Calculated properties

We ran HSE06 on r2SCAN geometries on the recoil ejection of Cl from the surface of initially clean asymmetric-dimer Si(100)-p(2×2) with Cl added to a coverage of 1.7 × 10¹⁴ atoms/cm² (kick along the outward normal to the Cl atom, which has 1 Cl-Si bond to the surface and is outermost, 1.18 nm² cell at 0 K) (remark: the same calculation in r2SCAN missed its lab check on differences between elements' cohesive energies) and found that its vertical dissociation energy for removing a neutral chlorine atom at fixed geometry is 4.12 eV.